Calculated properties

r²SCAN gives the Si_Hf–Si_Hf complex in ferroelectric orthorhombic hafnium(IV) oxide (C1-symmetric defect with net charge 0) a mean distance from Si to 2 O neighbours (for the defect's Si with the shorter distance to its nearest O, 96-site cell) of 1.707 Å, a mean distance from Si to 3 O neighbours (for the defect's Si with the longer distance to its nearest O, 96-site cell) of 1.745 Å and a net spin moment of 0 μB.